Calculated properties

r2SCAN+rVV10 run on CsTmCdTe₃ (Cmcm, #63) finished: rms vibrational amplitude of Cd in the a direction at 298 K = 0.127 Å, r.m.s. amplitude of vibration of cadmium parallel to the b axis at 298 K = 0.153 Å, 298 K rms displacement ⟨u_c²⟩^(1/2) of cadmium atoms = 0.115 Å, rms vibrational amplitude of Te in the a direction at 298 K = 0.114 Å, r.m.s. amplitude of vibration of tellurium parallel to the b axis at 298 K = 0.124 Å, 298 K rms displacement ⟨u_c²⟩^(1/2) of tellurium atoms = 0.112 Å
r2SCAN+U run on Li3Fe2(PO4)3 (R-3) finished: 298 K rms displacement ⟨u_c²⟩^(1/2) of oxygen atoms = 0.097 Å, rms displacement of O perpendicular to c at 298 K = 0.091 Å
DFT-r2SCAN run on Ca2BiInO6 (P21/c) finished: rms vibrational amplitude of Ca in the a direction at 298 K = 0.086 Å, r.m.s. amplitude of vibration of calcium parallel to the b axis at 298 K = 0.079 Å, 298 K rms displacement ⟨u_c²⟩^(1/2) of calcium atoms = 0.096 Å, rms vibrational amplitude of Bi in the a direction at 298 K = 0.060 Å, r.m.s. amplitude of vibration of bismuth parallel to the b axis at 298 K = 0.056 Å, 298 K rms displacement ⟨u_c²⟩^(1/2) of bismuth atoms = 0.059 Å
DFT-r2SCAN run on Na₄Li₅(BO₃)₃ (C2/c, #15) finished: rms vibrational amplitude of B in the a direction at 298 K = 0.085 Å, r.m.s. amplitude of vibration of boron parallel to the b axis at 298 K = 0.086 Å, 298 K rms displacement ⟨u_c²⟩^(1/2) of boron atoms = 0.083 Å, rms vibrational amplitude of O in the a direction at 298 K = 0.106 Å, r.m.s. amplitude of vibration of oxygen parallel to the b axis at 298 K = 0.103 Å, 298 K rms displacement ⟨u_c²⟩^(1/2) of oxygen atoms = 0.099 Å
r2SCAN+U+rVV10 run on CsVI₃ (P6₃/mmc, #194) finished: 298 K rms displacement ⟨u_c²⟩^(1/2) of cesium atoms = 0.213 Å, rms displacement of Cs perpendicular to c at 298 K = 0.186 Å, 298 K rms displacement ⟨u_c²⟩^(1/2) of vanadium atoms = 0.152 Å, rms displacement of V perpendicular to c at 298 K = 0.128 Å, 298 K rms displacement ⟨u_c²⟩^(1/2) of iodine atoms = 0.166 Å, rms displacement of I perpendicular to c at 298 K = 0.150 Å
r2SCAN+rVV10 run on HI (C2/c) finished: rms vibrational amplitude of H in the a direction at 298 K = 0.277 Å, r.m.s. amplitude of vibration of hydrogen parallel to the b axis at 298 K = 0.277 Å, 298 K rms displacement ⟨u_c²⟩^(1/2) of hydrogen atoms = 0.317 Å, rms vibrational amplitude of I in the a direction at 298 K = 0.203 Å, r.m.s. amplitude of vibration of iodine parallel to the b axis at 298 K = 0.203 Å, 298 K rms displacement ⟨u_c²⟩^(1/2) of iodine atoms = 0.220 Å
DFT-r2SCAN run on Sr₄HfO₆ (R3̄c, #167) finished: 298 K rms displacement ⟨u_c²⟩^(1/2) of strontium atoms = 0.081 Å, rms displacement of Sr perpendicular to c at 298 K = 0.088 Å, 298 K rms displacement ⟨u_c²⟩^(1/2) of hafnium atoms = 0.058 Å, rms displacement of Hf perpendicular to c at 298 K = 0.067 Å, 298 K rms displacement ⟨u_c²⟩^(1/2) of oxygen atoms = 0.084 Å, rms displacement of O perpendicular to c at 298 K = 0.095 Å
r2SCAN+U run on RbRa2Ni2F9 (R3m) finished: 298 K rms displacement ⟨u_c²⟩^(1/2) of rubidium atoms = 0.119 Å, rms displacement of Rb perpendicular to c at 298 K = 0.112 Å, 298 K rms displacement ⟨u_c²⟩^(1/2) of radium atoms = 0.087 Å, rms displacement of Ra perpendicular to c at 298 K = 0.091 Å, 298 K rms displacement ⟨u_c²⟩^(1/2) of nickel atoms = 0.087 Å, rms displacement of Ni perpendicular to c at 298 K = 0.078 Å